Calculated properties

Within r2SCAN, tetragonal yttrium digermanate is found to have a hole effective mass in the ab plane of 25 m_0 and a hole mass parallel to the c-axis of 6.4 m_0.